Computed values

[DFT-PBEsol] CoP, (001) film, about 11 Å thick: work function = 5.1 eV
[PBE+D3(BJ)] rhombohedral Bi2Se3 (R-3m), sheet, 1 layer: cleavage energy = 0.4 J/m^2
[DFT-r2SCAN] CuRh2Se4 (copper rhodium selenide) (I4_1/amd, tetragonal), neutral Se monovacancy, calculated in a cell of 28 atoms: density of states N(E) averaged over approximately E_F ± 0.4 eV = 0.414 states/eV per atom
[DFT-PBE] intermetallic RuCoAl4 (R-3m, rhombohedral), Ge dopant on an Al site (4-fold site), 6.25% Ge-doped: a-axis length = 4.037 Å, lattice parameter c = 20.31 Å, average of the 4 shortest interatomic distances from the doping site = 2.406 Å, lattice volume change on a per-atom basis = -0.215 %
[LDA+SOC] rock-salt tin telluride, (001) surface, 9.4-Å-thick slab: computed band gap = 0.0 eV [observed: bulk SnTe (NaCl type, Fm-3m): band gap 0.18 eV (300 K)]
[DFT (LDA)] nickel tungstate (P2/c, monoclinic): net magnetization = 0.3 μ_B/atom
[revPBE] Na3BN2 (P2_1/c, monoclinic), neutral B monovacancy, 24 atoms per supercell, pure elements as reference (remark: doubtful: it includes the strain energy of another functional's geometry): E_f = 4.7 eV
[WC] mercury (Im-3m, cubic), (001) surface, 7.6-Å-thick slab: ionization potential (IP) = 4.8 eV
[r²SCAN+rVV10] ordered W0.25Mo0.75Te2 (Imm2, orthorhombic), neutral Te monovacancy (site 4 of 4), 24 atoms per supercell, pure elements as reference: E_f = 3.1 eV
[PBEsol+D3] tolbachite (copper(II) chloride), sheet, 2-layer: E_vac − E_CBM = 6.3 eV
[r²SCAN+D3(BJ)] H2CdO2 (P-3m1, trigonal), neutral Cd monovacancy, calculated in a cell of 30 atoms: average outward movement of the atoms coordinating the defect site = 0.230 Å, maximum atomic displacement in the host lattice = 0.594 Å
[vdW-DF-C09] InGaSe2 (P3m1): computed band gap = 0.3 eV
[DFT-PBE] beta-ruthenium tetraphosphide (P-1, triclinic), neutral P monovacancy (site 6 of 6), supercell of 30 atoms, under phosphorus-rich conditions: E_f = 3.4 eV
[PET-OMat-S+D3(BJ) (machine-learned potential)] HfZrSSe3 (P3m1, trigonal), neutral Hf self-interstitial, +0.75% biaxial (0001) strain, 24-atom supercell, elemental reference states: E_f = -1.8 eV
[r²SCAN+rVV10] hexagonal lanthanum oxide, (0001) surface, 6.2-Å-thick slab (remark: doubtful: it includes the strain energy of another functional's geometry): specific surface energy = 1.0 J/m^2
[DFT-PBEsol] PbSnSe2 (R-3m), (11-20) surface, 8.5 Å film: mean nearest-neighbor separation = 2.782 Å, film thickness (nucleus to nucleus) = 6.354 Å, minimum distance between any two atoms = 2.750 Å
[DFT-PBE] Hf2ZrC3 (hafnium zirconium carbide) (P-3m1, trigonal), (10-10) surface, 8.6-Å-thick slab: mean nearest-neighbor separation = 2.196 Å, film thickness (nucleus to nucleus) = 7.186 Å, minimum distance between any two atoms = 2.128 Å
[DFT-PBE] SnGeSi6O16 (Immm) (remark: doubtful: it includes the strain energy of another functional's geometry): energy of mixing ΔE_mix (reference states: GeSi3O8 and SnSi3O8, both in space group Cmmm) = 5.898 meV/atom
[vdW-DF] zinc-blende gallium nitride (F-43m, cubic), (110) surface, 8.0-Å-thick slab (remark: doubtful: it includes the strain energy of another functional's geometry): specific surface energy = 1.8 J/m^2
[DFT-PBEsol] Sc2Si3N4O3 (P-42_1m, tetragonal): E_f = -2.1 eV atom⁻¹
[DFT-PBEsol] intermetallic RuNi, (100) film, film thickness ~8 Å, {111}-oriented with respect to the parent cubic axes, Co in place of the outermost Ni (remark: doubtful): work function = 5.2 eV
[DFT-PBEsol] chalcopyrite magnesium germanium phosphide, (110) surface, 8.2-Å-thick slab: E_vac − E_CBM = 4.4 eV
[DFT-PBE] RbTiPBr2 (P-6m2, hexagonal): density of states N(E) averaged over approximately E_F ± 0.2 eV = 0.271 states/eV per atom
[GLLB-SC] Sn2SiGeSe8, sheet: computed band gap = 0.5 eV